With rev-vdW-DF2, we obtain for cyclic CCCCH(O)CHCH adsorbed on the Mo(321) surface a shortest bond from adsorbate O to surface Mo of 2.10 Å, a shortest bond from adsorbate C to surface Mo of 2.10 Å, a O-C bond length within the adsorbate of 1.47 Å and a longest C-C bond length within the adsorbate of 1.58 Å.